Calculated properties

Calculations on wurtzite AlN with 4.17% Ca and 4.17% Zr on the cation sublattice (stress-free, one quasi-random Al44Ca2Zr2N48 cell, uniform polarization reversal through the layered hexagonal structure) with r2SCAN meta-GGA (remark: not checked against measurements) yield a ferroelectric switching energy barrier of 212.4 meV per formula unit, an energy of the switched state relative to the initial state, with the dopant sites unchanged of 6.5 meV per formula unit and a half the switched polarization along c of 128.1 μC/cm².
With DFT (PBEsol), we obtain for polar orthorhombic (Pca21) HfO2 with Ce on 6.25% of the cation sites (stress-free, one quasi-random Hf30Ce2O64 cell, lowest unconstrained path found for polarization reversal in 32 formula units) (remark: not checked against measurements) a ferroelectric switching energy barrier of 56.6 meV per formula unit.
With HSE06 on r²SCAN+rVV10 geometries, we obtain for Hf0.25Zr0.75O2:Ce (Pca2₁, Ce on 6.25% of cation sites) (stress-free, one quasi-random Zr23Hf7Ce2O64 cell, uniform polarization reversal with the polar and spacer layers swapping roles) (remark: not checked against measurements; the band's highest image may be no saddle; may be too low, as this method's own top may lie elsewhere; another path to the same state is lower) a ferroelectric switching energy barrier of 33.1 meV per formula unit.
With r2SCAN meta-GGA, we obtain for orthorhombic Pca2₁ HfO2 ((001) film at +3% biaxial strain, lowest unconstrained path found for polarization reversal in 32 formula units) (remark: not checked against measurements; the path passes a structure below both polar states; its saddle is one of uniform reversal) a ferroelectric switching energy barrier of 2.5 meV per formula unit.
Calculations on HfO2:Zr (Pca2₁, Zr on 25% of cation sites) (stress-free, one quasi-random Hf24Zr8O64 cell, uniform polarization reversal with oxygen crossing the cation planes, through Pbcm) with DFT-LDA (remark: not checked against measurements) yield a ferroelectric switching energy barrier of 157.2 meV per formula unit, an energy of the switched state relative to the initial state, with the dopant sites unchanged of 0.0 meV per formula unit and a half the switched polarization along c of 67.0 μC/cm².
Calculations on Y–Ge co-doped polar o-phase Hf0.5Zr0.5O2 (Pca2_1) with Y on 6.25% and Ge on 3.12% of cation sites, compensated by vacancies on 1.56% of O sites (stress-free, one quasi-random Zr15Hf14Y2GeO63 cell, uniform polarization reversal through the tetragonal structure) with HSE06 on r²SCAN+rVV10 geometries (remark: not checked against measurements) yield a ferroelectric switching energy barrier of 41.4 meV per formula unit.
With HSE06 on r²SCAN+rVV10 geometries, we obtain for polar orthorhombic (Pca21) ZrO2 with Ge on 6.25% of the cation sites (stress-free, one quasi-random Zr30Ge2O64 cell, lowest unconstrained path found for polarization reversal in 32 formula units) (remark: not checked against measurements; the path passes a structure below both polar states) a ferroelectric switching energy barrier of 4.7 meV per formula unit.
Calculations on Y-substituted wurtzite Al0.83Sc0.17N (4.17% cation-site substitution) (stress-free, one quasi-random Al38Sc8Y2N48 cell, lowest unconstrained path found for polarization reversal in 48 formula units) with HSE06 on r²SCAN+rVV10 geometries (remark: not checked against measurements) yield a ferroelectric switching energy barrier of 69.9 meV per formula unit.
Calculations on polar orthorhombic (Pca21) Hf0.5Zr0.5O2 with Er on 6.25% of the cation sites and compensating vacancies on 1.56% of the O sites (stress-free, one quasi-random Hf15Zr15Er2O63 cell, uniform polarization reversal through the tetragonal structure) with DFT (PBEsol) (remark: not checked against measurements) yield a ferroelectric switching energy barrier of 43.7 meV per formula unit, an energy of the switched state relative to the initial state, with the dopant sites unchanged of 13.4 meV per formula unit and a half the switched polarization along c of 49.6 μC/cm².
With r²SCAN+rVV10, we obtain for Sc,Nb-codoped polar orthorhombic HfO2 (Pca2₁) with 6.25% Sc and 6.25% Nb on the cation sites (stress-free, one quasi-random Hf28Sc2Nb2O64 cell, uniform polarization reversal with oxygen crossing the cation planes, through Pbcm) (remark: not checked against measurements) a ferroelectric switching energy barrier of 156.7 meV per formula unit, an energy of the switched state relative to the initial state, with the dopant sites unchanged of 1.1 meV per formula unit and a half the switched polarization along c of 68.1 μC/cm².
With r²SCAN+rVV10, we obtain for Gd–Si co-doped polar o-phase HfO2 (Pca2_1) with Gd on 6.25% and Si on 3.12% of cation sites, compensated by vacancies on 1.56% of O sites (stress-free, one quasi-random Hf29Gd2SiO63 cell, uniform polarization reversal with the polar and spacer layers swapping roles) (remark: not checked against measurements; includes an atom's hop to another site; the band's highest image may be no saddle; another path to the same state is lower) a ferroelectric switching energy barrier of 101.5 meV per formula unit.
With DFT-LDA, we obtain for HfO2:Ti (Pca2₁, Ti on 18.8% of cation sites) (stress-free, one quasi-random Hf26Ti6O64 cell, lowest unconstrained path found for polarization reversal in 32 formula units) (remark: not checked against measurements; the saddle is unconfirmed) a ferroelectric switching energy barrier of 72.7 meV per formula unit.
Calculations on polar orthorhombic (Pca21) Hf0.5Zr0.5O2 with Gd on 6.25% of the cation sites and compensating vacancies on 1.56% of the O sites ((111) film at +1% biaxial strain, one quasi-random Hf15Zr15Gd2O63 cell, uniform polarization reversal with oxygen crossing the cation planes, through Pbcm) with DFT-LDA (remark: not checked against measurements) yield a ferroelectric switching energy barrier of 150.8 meV per formula unit, an energy of the switched state relative to the initial state, with the dopant sites unchanged of 0.1 meV per formula unit and a half the switched polarization along c of 67.4 μC/cm².
Calculations on polar orthorhombic (Pca21) Hf0.5Zr0.5O2 with Y on 6.25% of the cation sites and compensating vacancies on 1.56% of the O sites ((111) film at +3% biaxial strain, one quasi-random Hf15Zr15Y2O63 cell, uniform polarization reversal with the polar and spacer layers swapping roles) with HSE06 on r²SCAN+rVV10 geometries (remark: not checked against measurements; the band's highest image may be no saddle) yield a ferroelectric switching energy barrier of 11.8 meV per formula unit.
Calculations on Cr-substituted wurtzite AlN (33.3% cation-site substitution) (stress-free, one quasi-random Al32Cr16N48 cell, lowest unconstrained path found for polarization reversal in 48 formula units) with r²SCAN+rVV10 (remark: not checked against measurements; a structure has almost no gap, so the k-mesh may be too coarse; the saddle is unconfirmed; an electronic state is unsure) yield a ferroelectric switching energy barrier of 81.1 meV per formula unit.
With r2SCAN meta-GGA, we obtain for Y,Ta-codoped polar orthorhombic HfO2 (Pca2₁) with 6.25% Y and 6.25% Ta on the cation sites (stress-free, one quasi-random Hf28Y2Ta2O64 cell, uniform polarization reversal through the tetragonal structure) (remark: not checked against measurements) a ferroelectric switching energy barrier of 68.0 meV per formula unit, an energy of the switched state relative to the initial state, with the dopant sites unchanged of -3.5 meV per formula unit and a half the switched polarization along c of 51.4 μC/cm².